Simulation summary

We ran RPBE on the (110) surface of Ta3Ge in P42/n (remark: on (110), next to Ta) and found that its E_ads(dissociated N2, adjacent fragments, RPBE) is -2.89 eV.
When the (001) facet of Mo3ZrB2C2 in Amm2, No. 38 is calculated with RPBE (remark: on the ZrC side of (001), nearest to C), the E_ads(dissociated N2, adjacent fragments, RPBE) is -0.04 eV.